PdSeS in P21/c; GGA-PBEsol; formation enthalpy: -0.29 eV atom⁻¹
MoGeSi(100) surface in Pmn2₁, t_film = 5.1 Å; r2SCAN meta-GGA (remark: doubtful: it includes the strain energy of another functional's geometry); γ_surf: 2.10 J/m²